According to rev-vdW-DF2, the band of the bend of OH bonded to Si (mixed with the Si-O stretch of OH bonded to Si; motion of the slab's own bonds; one mode per cell) at the reacting site after the step O-H* + O-Ru(EtCp)* → (O)2Ru* + EtCpH (earlier: Ru(EtCp)(dmpd) binds at O-H and loses dmpd as Hdmpd; dmpd = 2,4-dimethylpentadienyl) on amorphous SiO2 with a surface OH density of 4.1 nm⁻² (1.5 nm² cell) (remark: such values missed their lab check in r2SCAN+rVV10; one small patch, and a learned potential made the glass; the product may have lower forms) has a harmonic vibrational frequency of 818 1/cm.
According to DFT (PBEsol), the band of the bend of NH bonded to two Si (mixed with the antisymmetric Si-N stretch of NH bonded to two Si; the 2nd highest in wavenumber of 3 such; one mode per cell) at the reacting site after the step N-H* + HfI4 → N-HfI3* + HI on β-Si3N4(0001) with 6.0 NH2 and 6.0 NH per nm² (1.5 nm² cell) (remark: such values missed their lab check in r2SCAN+rVV10; the product may have lower forms) has a harmonic vibrational frequency of 1115 1/cm.
At the r2SCAN+rVV10 level, a gain peak (mostly the antisymmetric C-H stretch of CH3 bonded to C; the higher in wavenumber of 2 such) in the infrared difference spectrum (after less before, reacting groups only, field normal to the surface, 20 cm-1 line width) of the step Si-H* + Hf(MeCp)2Me(OMe) → Si-Hf(MeCp)2(OMe)* + CH4 on Si(100)-(2×1), with one H on each dimer atom (1.2 nm² cell) (remark: the product may have lower forms) shows a harmonic vibrational frequency of 3107 1/cm.